Computed values

formula	symmetry	case	method	result
AlN (aluminum nitride)	-	oxygen–vacancy defect pair (ON–VAl), charge 0, spin 1, about Cs symmetry, nucleus: Al with 4 N at 1.88 to 1.89 Å, 1.88 Å from the atom with the most spin, mean of 2 alike	HSE06 hybrid DFT	²⁷Al nuclear quadrupole coupling constant (NQCC) 3.14 MHz; asymmetry of the EFG tensor 0.54; site spin magnetisation (Voronoi-cell integration) 0.004 electrons; s contribution to the site's PAW-sphere spin magnetisation -0.003 electrons; site-projected net spin of p character (PAW sphere) -0.003 electrons; d-projected spin magnetization within the atom's PAW sphere 0.005 electrons
alpha-Al2O3	R-3c	Ga on Al's site, charge +1, spin 1/2, about C1 symmetry, nucleus: Al with 6 O at 1.84 to 1.96 Å, 1.93 Å from the atom with the most spin	PBEsol on HSE06 geometries	²⁷Al nuclear quadrupole coupling constant (NQCC) 2.24 MHz; site spin magnetisation (Voronoi-cell integration) -0.002 electrons